Calculations on the aqueous cleavage of the Sn-O bond of Sn(OH)3-OSi(OH)3 (a cluster model of a silicate of Sn) by water (3 further explicit waters, in pure water, hydrolysis) with ωB97M-V/SMD//B3LYP-D4 (remark: this method missed its lab check; includes the metal's uptake of water; the metal may hold too few waters; forms with a further bridge, which can be much lower, were left out) yield a complexation free energy at 25 °C (reactant complex minus separated reactants) of -44.8 kJ/mol and a G_rel of the product complex (25 °C, reference: infinitely separated reactants) of -16.7 kJ/mol.

With r²SCAN, we obtain for a Zn atom (bonded to 4 O; 2.12 Å from the defect) at an O vacancy (charge +2; the missing O was bonded to 4 Zn; nearest metals Zn at 2.1 Å, Zn at 2.4 Å, Zn at 2.5 Å, Zn at 2.9 Å and Ga at 3.0 Å) in amorphous Ga-Zn oxide (Ga:Zn = 1:2) (remark: such values missed their lab check; a learned potential made the glass; includes a lasting rearrangement of the glass; the sign means little, as η is near 1) a ⁶⁷Zn C_Q of 22.8 MHz and an electric-field-gradient (EFG) asymmetry η of 0.90.

Calculations on the point defect O_N in β-silicon nitride (space group P6_3/m) (2c (on the threefold axis) N site, charge -1, no free-carrier scattering, 1e20 defects/cm³) with HSE06 (partly with r2SCAN force constants) + T-matrix and Boltzmann transport (remark: the same calculation in r2SCAN missed its lab check on dopants that give free carriers; the defect's scattering is probably a little low; this method makes the pure crystal's conductivity far too high) yield an in-plane (⊥ c) lattice thermal conductivity at 300 K of 84.9 W/mK and a κ_L ∥ c at 300 K of 167 W/mK.

Calculations on the point defect Ru_i in zircon-type hafnium silicate with HSE06 (remark: a lower state may be missing; this method missed its lab check on levels) yield a ZPL position for hole capture by a center of charge +1 of 3.99 eV, a Franck–Condon relaxation energy on hole trapping by the +1 charge state of 1.83 eV, an average phonon energy ⟨ħω⟩ for hole trapping at a defect of charge +1 of 59 meV, a lower bound on the Huang–Rhys factor S for hole capture in charge state +1 of 31.0, a classical barrier for nonradiative hole capture in charge state +1 of 0.64 eV and an emission maximum assuming radiative hole capture by a center of charge +1 of 2.16 eV.

With rev-vdW-DF2, we obtain for the reaction RuO(dmbd)* → Ru(dmbd)* + O* on Ru(0001) (dmbd: 2,3-dimethylbutadiene) a transition-state Ru–O bond length for the bond being broken of 2.54 angstrom, a ν_imag of the transition state (magnitude, slab frozen) of 25 cm^-1, a net charge on the adsorbate at the saddle point (Bader partitioning) of -0.61 e and a ZPE correction to E_a,fwd of 0.00 eV.

With r2SCAN on r2SCAN+rVV10 geometries, we obtain for a Si atom (in C7H8OSi; bonded to O and C, and to 2 O of the surface) of the adsorbed product of the step O-H* + O-SiPh(OMe)2* → (O)2SiPh(OMe)* + MeOH (earlier: SiPh(OMe)3 binds at O-H and loses OMe as MeOH) on am-SiO2 with a surface OH concentration of 4.1 per nm² (coverage 0.69 per nm²) (remark: one small patch, and a learned potential made the glass; the surface is metastable, as it has a lower form; the product may have lower forms) a Bader atomic charge q(Si) in the electronic ground state of 3.10 e, an atoms-in-molecules (AIM) charge on Si with the core vacancy present and its charge counted of 2.94 e and a number of electrons gained by the adsorbate on core-hole formation from Bader analysis, which overestimates the charge transfer of 0.35.

With RPBE//rev-vdW-DF2, we obtain for the reaction between adsorbed acetylacetonate and adsorbed atomic oxygen forming CH3C(O)CHC(CH2)O* and OH* on Mo(111) (acac: acetylacetonate) an activation energy E_a (reference: reactants adsorbed separately) of 0.84 eV.

Calculations on Cu self-diffusion along the coincidence interface of Cu(111) with N-terminated wurtzite AlN(000-1) (matched at 13:9 surface cells, rotated by 13.9°, AlN strained by -2.2% and -2.2%) with r²SCAN (remark: this method missed its lab check; an idealized interface) yield an energy barrier for copper-vacancy migration parallel to [-101] of 1.11 eV, an energy barrier for copper-vacancy migration parallel to [1-21] of 1.11 eV, an E_m of the Cu self-interstitial along [-101] of 0.51 eV and an E_m of the Cu self-interstitial along [1-21] of 0.51 eV.

Calculations on the first transition state in the aqueous cleavage of the Si-Si bond of Si(GeH3)2(OH)-SiH3 (a cluster model of SiGe) by water (3 further explicit waters, in pure water, direct path with no adduct; at this point: Si-O forms, Si-Si breaks and H transfer) with B3LYP-D4/C-PCM yield an internuclear distance of the scissile Si–Si bond to the leaving group of 3.469 angstrom, a modulus of the imaginary frequency ω_i of 68 cm^-1, a length of the partially formed Si-O bond of 1.702 angstrom and an entering group–reaction centre–leaving group angle of 170 deg.

Calculations on nickel at the Σ5 (310)[001] symmetric tilt grain boundary in fcc rhodium (one solute atom per 0.91 nm²) with r²SCAN (remark: only its sign was checked against measurements) yield a ΔW_sep per solute atom (Rice-Wang), as-cleaved solute site, negative for embrittlement of 0.09 eV and a change in work of separation per unit area (solute left in its as-cleaved position) of 0.02 J m-2.

Calculations on an unsupported (001) slab of rutile SnO2 (space group P42/mnm) containing 16 cation layers (bare) with one-shot HSE06 on r2SCAN+rVV10 orbitals and geometries (remark: not checked against measurements; a one-shot gap may be too wide; the k-mesh can miss a band edge) yield a mean electron affinity of the two faces of 5.17 eV and a theoretical bandgap energy (counting any surface states) of 2.33 eV.

Calculations on the Zn vacancy in wurtzite zinc oxide (space group P6_3mc) (charge -2, no free-carrier scattering, 1e20 defects/cm³) with HSE06 (partly with r2SCAN force constants) + T-matrix and Boltzmann transport (remark: the same calculation in r2SCAN missed its lab check on dopants that give free carriers; the defect's scattering is probably a little low; a lower structure may have been missed; this charge state may not be the stable one; rough, as an atom is too loosely held to be harmonic) yield an average inverse relaxation time for phonon-defect scattering at 1.5 THz of 51 ns⁻¹, an average inverse relaxation time for phonon-defect scattering at 2 THz of 47 ns⁻¹, an average inverse relaxation time for phonon-defect scattering at 3 THz of 95 ns⁻¹ and an average inverse relaxation time for phonon-defect scattering at 4 THz of 89 ns⁻¹.

Calculations on the Σ65 (810)[001] symmetric tilt grain boundary in fcc Ir with r²SCAN (remark: this method missed its lab check) yield a γ_GB of 1.886 J m-2 and a grain boundary excess volume per unit area of 0.35 angstrom.

Calculations on single Na atom on freestanding monolayer 1H-MoSe2 with one Mo and three adjacent Se atoms removed from the upper face with RPBE on r2SCAN+rVV10 geometries (remark: not checked against measurements) yield an activation energy for passing through the sheet from above, starting from the landing site of 1.25 eV and an E_a for penetration of the sheet from below, from the landing site of 1.21 eV.

Calculations on the gas-phase dissociative electron attachment e⁻ + SiF3(NEtMe) → SiF3 + NEtMe⁻ with PBE0-D3(BJ)//ωB97X-D3(BJ) (remark: not checked against measurements) yield a thermochemical threshold E_th(0 K) of 3.80 eV.

With HSE06, we obtain for the point defect Ti_i in calcium fluoride (space group Fm-3m) (remark: a lower state may be missing; the guest may have taken a host atom's site; less sure for a partly filled d or f shell; the host's gap may be too narrow; this method missed its lab check) a charge-state transition level (4+/3+) referenced to the VBM of 2.87 eV, a charge-state transition level (4+/3+) under the CBM of 6.58 eV, a charge-state transition level (3+/2+) referenced to the VBM of 3.93 eV and a charge-state transition level (3+/2+) under the CBM of 5.51 eV.

Calculations on a Ga atom (neighbours O at 1.81, 1.82, 1.86 and 2.00 Å; nearest metal Ga at 3.14 Å; 2.42 Å from the defect) at interstitial H (charge +1; as a hydroxyl; nearest metals Ga at 2.4 Å, Zn at 2.8 Å, In at 2.8 Å, In at 3.4 Å and In at 3.5 Å) in In-Ga-Zn oxide (amorphous, 2:3:1 metal atomic ratio) with r2SCAN ΔSCF (remark: not checked against measurements; a learned potential made the glass; without the cell's charged background, about 0.2 eV higher per unit of positive charge) yield a Ga 2p chemical shift in binding energy, referenced to the average of all Ga sites in the defect-free film of 0.51 eV.

Calculations on CaZn5 (space group P6/mmm) (r2SCAN structure) with r²SCAN yield a ρ₀λ product along a (constant mean free path approximation) of 12.5 ×10⁻¹⁶ Ω m², a c-axis ρ₀λ figure of merit in the constant-mean-free-path approximation of 11.1 ×10⁻¹⁶ Ω m² and a product of bulk resistivity and electron mean free path ρ_0λ (constant λ, conductivity averaged over directions) of 12.0 ×10⁻¹⁶ Ω m².

Calculations on an H atom (neighbours Zn at 1.67 Å (which has 4 O), In at 2.19 Å (5 O); nearest O at 2.17 and 2.40 Å) with the most spin in its sphere at interstitial H (charge 0; as H on metal; nearest metals Zn at 1.7 Å, In at 2.2 Å, Zn at 2.4 Å, Zn at 2.6 Å and Zn at 3.2 Å) in amorphous In-Ga-Zn oxide (In:Ga:Zn = 1:1:2) with LAK on r2SCAN geometries (remark: a learned potential made the glass; the structure isn't a minimum in HSE06; this form is never the stable one in HSE06) yield a Fermi contact term of the ¹H hyperfine interaction of 717 MHz, a ¹H hyperfine coupling tensor principal component (smallest in magnitude) of 714 MHz, a principal ¹H hyperfine coupling constant of intermediate magnitude of 717 MHz and an A_max(¹H) (hyperfine principal value of largest magnitude) of 721 MHz.

With PBEsol ΔSCF on r2SCAN+rVV10 geometries, we obtain for an N atom (in C9H24HfN3; bonded to 2 C and Hf) of the adsorbed product of the step O-H* + Hf(NEtMe)4 → O-Hf(NEtMe)3* + HNEtMe on hydroxyl-covered monoclinic ZrO2(-111) with a bridging OH density of 4.5 × 10¹⁴ cm⁻² (coverage 0.75 per nm²) (remark: its lab check passed, but had no case like this; the product may have lower forms) an E_B(N 1s) (adsorbate-free surface E_vac = 0, calibrated to one experimental line) of 402.28 eV.

Calculations on the transition state of the gas-phase protolysis SiCl4 + CH3CH(CH3)OH → SiCl3OCH(CH3)2 + HCl (singlet path) with ωB97X-D3(BJ) yield a Si-Cl distance (breaking bond) of 2.60 angstrom, a breaking-bond Si-Cl MBO of 0.51, a H-O distance (breaking bond) of 1.08 angstrom, a breaking-bond H-O MBO of 0.59, a r_Si–O (forming bond) of 1.74 angstrom and a Mayer bond order between the bond-forming Si and O atoms of 0.89.

With LDA, we obtain for perovskite SrTiO3 with 1 Ba for Sr in 4 formula units ((110) film at +2% biaxial strain, space group Pm, pseudocubic axes a ≤ b) (remark: not checked against measurements; for one orientation of the dopants; omits the quantum motion that keeps real SrTiO3 non-polar; includes local shifts around the defects) an average polar shift of Ti in the a direction of 0.050 angstrom, a mean Ti polar displacement along the b axis of 0.050 angstrom and an average polar shift of Ti in the c direction of 0.118 angstrom.

With ωB97M-V/SMD//B3LYP-D4 with 12 explicit outer waters plus a DLPNO-CCSD(T) correction found without them, we obtain for the aqueous equilibrium [Ga(C2H7NO)(H2O)4]³⁺ ⇌ [Ga(C2H7NO)(OH)(H2O)3]²⁺ + H⁺ (ligand, in any protonation state: ethanolamine) (remark: the same calculation in ωB97M-V/SMD missed its lab check; the method's mean absolute error on like measurements is 1.9 log units) a −log K_a at 25 °C of 2.5.

Calculations on the first intermediate (IM1) in the aqueous reaction of the OH⁻ ion with Si(NH2)(OH)2-N(SiH3)2 (silicon nitride cluster model, Si-N cleavage) (3 further explicit waters, etchant at 1 mol/L, associative path; at this point: adduct) with B3LYP-D4/C-PCM yield a Si(central)–N(leaving) bond length of 1.782 angstrom.

With scalar-relativistic r2SCAN, we obtain for an isolated pair of neutral Re and Au atoms (lowest electronic state found, classical scattering by the repulsive part of the potential, Re striking Au at rest, by laboratory energy) (remark: not checked against measurements) a nuclear stopping cross section per target atom at a projectile energy of 195 eV of 537 eV Å², a nuclear stopping cross section per target atom at a projectile energy of 584 eV of 1080 eV Å², a nuclear stopping cross section per target atom at a projectile energy of 1945 eV of 2180 eV Å² and a nuclear stopping cross section per target atom at a projectile energy of 5836 eV of 3840 eV Å².

With r2SCAN-D4//PBE0-D3(BJ), we obtain for the gas-phase reaction SiH3(iPr) → SiH2 + C3H8 (remark: the same calculation in ωB97M-V missed its lab check) a ΔH‡_298K for a single step of 260.3 kJ/mol.

With r2SCAN on r2SCAN+rVV10 geometries, we obtain for an O atom (bonded to C, and to Ge of the surface) of intact adsorbed HCOOH on bare Ge(100), with buckled dimers (p(2×2)) (coverage 0.78 per nm²) a Bader atomic charge q(O) in the electronic ground state of -1.18 e.

With harmonic transition-state theory on rev-vdW-DF2, we obtain for dissociation of adsorbed CH3C(C)CH3 into CH3C(C)CH2* and H* on Si-terminated Mo5Si3(110) (remark: this method missed its lab check on barriers) a log10 of the forward rate coefficient in s⁻¹ at 200 °C of 3.9, a log10 of the forward rate coefficient in s⁻¹ at 300 °C of 5.5, a log10 of the forward rate coefficient in s⁻¹ at 400 °C of 6.7 and a log10 of the reverse rate constant in s⁻¹ at 300 °C, per site at unit coverages of 4.4.

Calculations on the short-circuited TaC(111)/Pca2_1-ZrO2(001)/TaC(111) heterostructure with each electrode terminated by its Ta plane (8 cation planes thick, rock-salt TaC strained to fit the film, abrupt single-domain model, polarization counted from cubic fluorite) with r2SCAN+rVV10 (remark: not checked against measurements) yield a polarization along the film normal for the mid-film structure at zero electric field, with respect to cubic fluorite of 61.3 μC/cm2, an electric displacement field (D) at the film midplane of 62.8 μC/cm2, an out-of-plane lattice strain in the center of the film relative to bulk under the same in-plane strain of -0.4 % and a bulk-averaged out-of-plane polar cation–anion offset Δz_bulk of 0.29 angstrom.

Calculations on the reaction Zn* + 2 F* + Hacac(g) → ZnF(acac)(g) + HF(g) at the added Zn atom (originally bonded to 5 F) on ZnF2(110) surface with one added formula unit of ZnF2 (1.65 nm² cell) with r2SCAN+rVV10 (remark: this method missed its lab check on which materials etch) yield a net reaction energy per atom removed of 2.02 eV.

Calculations on the gas-phase reaction RuCp2 + SiH(NH2)3 → RuHCp + Si(NH2)3(cyclo[CHCHCHCHCH]) (second reactant: a molecular model of a hydride on nitride; surface modeled: silicon nitride) with ωB97X-D3(BJ) yield a Ru-H bond length in the first product (bond formed by the reaction) of 1.66 angstrom, a Mayer bond order between the newly bonded Ru and H atoms in the first product of 0.91, a first product's Hirshfeld charge on ruthenium of 0.30 e, a length of the newly formed Si–C bond in the second product of 1.91 angstrom, a Mayer bond order (MBO) of the newly formed Si–C bond in the second product of 0.92 and a Si Hirshfeld charge (product 2) of 0.45 e.

Calculations on Rh2YSi2 (space group I4/mmm) (r2SCAN structure) with HSE06 + Boltzmann transport with a constant mean free path (remark: the same calculation in r2SCAN missed its lab check) yield an apparent Hall density at T = 295 K based on the magnitude of the average R_H of 1.80 ×10²² cm⁻³ and a Hall mobility μ_H at 295 K per nanometer of mean free path of 2.11 cm² V⁻¹ s⁻¹.